Crystal, Space group, Method, Result
strontium cobalt oxide SrCoO2, "Pmn2_1, no. 31", r2SCAN, average volume per atom 14.0 Å^3/atom
cobalt vanadium oxide Co2VO5, "C2/m, no. 12", r2SCAN+U, magnetic moment per atom 0.00 μ_B/atom